Simulation summary

a-Ga-Zn-O (cation ratio Ga:Zn = 2:1), 96 O atoms, quenched structure 7, no defects
functional: r2SCAN meta-GGA
remark: such values missed their lab check; a learned potential made the glass
mean abs(C_Q) of O-17 over all sites: 4.89 MHz
mean absolute ¹⁷O C_Q of the 3 OM2 sites (M = metal): 5.25 MHz
mean absolute ¹⁷O C_Q of the 81 OM3 sites (M = metal): 5.12 MHz
mean absolute ¹⁷O C_Q of the 12 OM4 sites (M = metal): 3.21 MHz

amorphous indium gallium zinc oxide with an atomic ratio of In:Ga:Zn = 3:2:1, 102 O atoms, quenched structure 4, no defects
functional: r2SCAN meta-GGA
remark: such values missed their lab check; a learned potential made the glass
mean abs(C_Q) of O-17 over all sites: 3.73 MHz
mean absolute ¹⁷O C_Q of the 46 OM3 sites (M = metal): 4.80 MHz
mean absolute ¹⁷O C_Q of the 55 OM4 sites (M = metal): 2.85 MHz

a-In-Ga-O (cation ratio In:Ga = 2:1), 108 O atoms, quenched structure 3, no defects
functional: HSE06 on r2SCAN geometries
remark: such values missed their lab check; a learned potential made the glass
mean abs(C_Q) of O-17 over all sites: 3.71 MHz
mean absolute ¹⁷O C_Q of the 52 OM3 sites (M = metal): 4.97 MHz
mean absolute ¹⁷O C_Q of the 54 OM4 sites (M = metal): 2.55 MHz

amorphous In-Ga-Zn oxide (In:Ga:Zn = 4:1:1), 102 O atoms, defect-free, quenched sample 5
functional: r2SCAN meta-GGA
remark: such values missed their lab check; a learned potential made the glass
mean abs(C_Q) of O-17 over all sites: 3.15 MHz
mean absolute ¹⁷O C_Q of the 37 OM3 sites (M = metal): 4.57 MHz
mean absolute ¹⁷O C_Q of the 61 OM4 sites (M = metal): 2.39 MHz
mean absolute ¹⁷O C_Q of the 4 OM5 sites (M = metal): 1.68 MHz

a-In-Zn-O (cation ratio In:Zn = 1:1), 90 O atoms, quenched structure 5, no defects
functional: HSE06 on r2SCAN geometries
remark: such values missed their lab check; a learned potential made the glass
mean abs(C_Q) of O-17 over all sites: 2.90 MHz
mean absolute ¹⁷O C_Q of the 16 OM3 sites (M = metal): 4.39 MHz
mean absolute ¹⁷O C_Q of the 71 OM4 sites (M = metal): 2.62 MHz
mean absolute ¹⁷O C_Q of the 3 OM5 sites (M = metal): 1.63 MHz

amorphous Ga-Zn oxide (Ga:Zn = 1:1), 90 O atoms, defect-free, quenched sample 4
functional: r2SCAN meta-GGA
remark: such values missed their lab check; a learned potential made the glass
mean abs(C_Q) of O-17 over all sites: 4.13 MHz
mean absolute ¹⁷O C_Q of the 54 OM3 sites (M = metal): 4.99 MHz
mean absolute ¹⁷O C_Q of the 36 OM4 sites (M = metal): 2.84 MHz

amorphous indium gallium zinc oxide with an atomic ratio of In:Ga:Zn = 1:4:1, defects: none
functional: LAK on r2SCAN geometries
remark: such values missed their lab check; a learned potential made the glass
mean ¹⁷O QCC magnitude (C_Q, average of 8 quenched configurations): 4.28 MHz
mean ¹⁷O QCC magnitude (C_Q, lowest of 8 quenched configurations): 4.04 MHz
¹⁷O NMR quadrupolar coupling C_Q (mean absolute value, maximum over 8 melt-quench models): 4.54 MHz
1σ dispersion of the mean absolute C_Q(¹⁷O) over 8 quenched samples: 0.16 MHz
mean magnitude of the ⁶⁷Zn nuclear quadrupole coupling constant C_Q, averaged over 8 quenched samples: 23.5 MHz
lowest average absolute ⁶⁷Zn quadrupole coupling constant C_Q of 8 quenched models: 18.8 MHz

amorphous indium gallium zinc oxide with an atomic ratio of In:Ga:Zn = 1:2:1, 99 O atoms, quenched structure 7, no defects
functional: r2SCAN meta-GGA
remark: such values missed their lab check; a learned potential made the glass
mean abs(C_Q) of O-17 over all sites: 4.07 MHz
mean absolute ¹⁷O C_Q of the 58 OM3 sites (M = metal): 5.13 MHz
mean absolute ¹⁷O C_Q of the 40 OM4 sites (M = metal): 2.59 MHz

a-In-Ga-O (cation ratio In:Ga = 1:1), 108 O atoms, quenched structure 5, no defects
functional: r2SCAN meta-GGA
remark: such values missed their lab check; a learned potential made the glass
mean abs(C_Q) of O-17 over all sites: 4.38 MHz
mean absolute ¹⁷O C_Q of the 80 OM3 sites (M = metal): 4.92 MHz
mean absolute ¹⁷O C_Q of the 27 OM4 sites (M = metal): 2.85 MHz

amorphous In-Ga-Zn oxide (In:Ga:Zn = 1:3:6), 84 O atoms, defect-free, quenched sample 7
functional: r2SCAN meta-GGA
remark: such values missed their lab check; a learned potential made the glass
mean abs(C_Q) of O-17 over all sites: 3.85 MHz
mean absolute ¹⁷O C_Q of the 48 OM3 sites (M = metal): 4.84 MHz
mean absolute ¹⁷O C_Q of the 35 OM4 sites (M = metal): 2.50 MHz